With r2SCAN+U, we obtain for tetragonal Ba2MnTaO6 (I4/mmm) a G-modulus of 89 GPa and a modulus of elasticity in tension of 222 GPa.

Calculations on orthorhombic KMgInS3 (Cmcm) with vdW-DF3-opt2 yield a calculated bandgap of 2.18 eV.

With r²SCAN, we obtain for cubic Bi3Co3O11 (Pn-3) an enthalpy of formation of -1.18 eV atom⁻¹.

With the Boltzmann equation for a metal (r2SCAN, scaled by Ziman's formula, with PBEsol's spin-orbit correction), we obtain for cubic TiW7 (Im-3m) a phonon contribution to the resistivity at 77 K from Ziman's formula with the r2SCAN functional and any spin-orbit coupling (SOC) correction of 0.85 μΩ-cm.

With Meep, on r2SCAN with the gap of HSE06, we obtain for tetragonal Y2Ag7O2Br7Cl2 (P4/nmm) a wire-grid polarizer extinction ratio at 193 nm of 28.9 dB and a wire-grid transmission for the passed polarisation at 193 nm of 28 %.

Calculations on Cs2NaAs3O9 (P213) (temperature: 300) with Boltzmann equation in PET-MAD, on a structure that the potential relaxed and DFT didn't yield an off-diagonal fraction κOD/κL at 300 K (phonon Boltzmann transport, MLFF) of 55.00 %, a MLIP-BTE ratio of four-phonon to total scattering for heat-conducting modes at T = 300 K of 12.0 %, a phonon MFP at 50% of cumulative κL at 300 K from the Boltzmann transport equation with an MLIP of 18.6 nm, a MLIP lattice thermal conductivity in the a direction at 300 K from the phonon BTE of 0.39 W m-1 K-1, a b-axis lattice thermal conductivity at 300 K (machine-learned interatomic potential, phonon BTE) of 0.39 W m-1 K-1 and a κL,c(300 K) from MLIP + phonon BTE of 0.39 W m-1 K-1.

With r2SCAN+rVV10, we obtain for cubic In3Br4 (Pm-3m) an ωp,a of 3.31 eV, an ωp (E ∥ b) of 3.31 eV, a plasma frequency for light polarized along c of 3.31 eV and a max. eigenvalue of the ωp tensor of 3.31 eV.

Calculations on rhombohedral Na2InHf2O2N3 (R-3m) with HSE06 yield a volume of 12.5 Å3/atom.

With r²SCAN, we obtain for the (0001) surface of trigonal Co4Cr2O9 (P-3c1) an E_surf of 1.87 J/m².

Calculations on tetragonal ScZrPd6 (I4mm) with r²SCAN yield a calculated bandgap of 0.00 eV.

With r²SCAN, we obtain for the (10-11) surface of Mg3As2I12 (P622) an E_surf of 0.05 J/m².

With r2SCAN+rVV10, we obtain for the (010) surface of orthorhombic Ba2IrB (Cmcm) an E_surf of 0.21 J/m².

With r2SCAN+rVV10, we obtain for In2C3Te3 (P3m1) a G-modulus of 20 GPa and a modulus of elasticity in tension of 53 GPa.

Calculations on tetragonal Ag2BeGeTe4 (I-4) with Meep, on r2SCAN with the gap of HSE06 yield a wire-grid polarizer extinction ratio at 248 nm of 38.2 dB and a wire-grid transmission for the passed polarisation at 248 nm of 43 %.

With phonons at Γ and the response to a field (r2SCAN+rVV10), we obtain for monoclinic CuAgAsP3 (P21) (temperature: 600, bands: hse06, carriers: holes, doping: 19) a total (electronic + ionic) dielectric constant passed to AMSET of 15.2 and a polar phonon effective energy ħω_eff of 18 meV.

Calculations on the (210) surface of tetragonal Ba3ZrS5 (P4/mmm) with r2SCAN+rVV10 yield an E_surf of 0.61 J/m².

Calculations on rhombohedral MgSb2Te2Se2 (R-3m) (temperature: 600, bands: hse06, carriers: electrons, doping: 19) with strained cells' levels (r2SCAN, without spin-orbit coupling) yield an electron deformation potential of 4.2 eV.

Calculations on orthorhombic Ag2MgSiS4 (Pmn21) (carriers: holes, per-atom: 0.1) with r²SCAN yield a r2SCAN superconducting transition temperature at a doping of 0.1 holes per atom of 0.5 K, a r2SCAN-based critical temperature for superconductivity in anisotropic theory under p-type doping of 0.1 holes per atom of 0.6 K, an electron-phonon coupling strength calculated with r2SCAN at a hole concentration of 0.1 per atom of 0.44 and an Allen–Dynes log-average phonon frequency (0.1 holes/atom, r2SCAN) of 8.7 meV.

With r²SCAN, we obtain for monoclinic BeAl4S7 (Cc) a magnetic moment of 0.00 μB per atom.

With r²SCAN, we obtain for tetragonal Rb2ZnGaAs2Br (I-4m2) a ρ of 4.57 g/cm3, a formation energy with respect to competing phases of 27 meV/atom and a crystal binding energy relative to isolated atoms of 2.76 eV atom⁻¹.

With r2SCAN+rVV10, we obtain for tetragonal InOBr (I4/m) a pressure coefficient of the mean refractive index of 6.21 10⁻³ per GPa, a highest photoelastic stress coefficient of 19.64 per TPa, a largest longitudinal-mode acousto-optic figure of merit of 13.58 10⁻¹⁵ s³/kg and a max. Brillouin FOM (n⁷p²/ρv) of 240 10⁻⁹ m² s/kg.

Calculations on tetragonal ZnB2S4 (I-4) with r²SCAN yield a G-modulus of 55 GPa and a modulus of elasticity in tension of 136 GPa.

With r²SCAN, we obtain for the (11-20) surface of hexagonal Ca2Cu9Au (P-6m2) a WF of 3.91 eV.

Calculations on monoclinic ordered Hf0.5Ti0.5OS (P21) with HSE06, on the structure from r2SCAN+rVV10, of the electrons alone, at long wavelengths yield an optical birefringence from the HSE06 hybrid functional of 0.055 and a HSE06 refractive index of 2.801.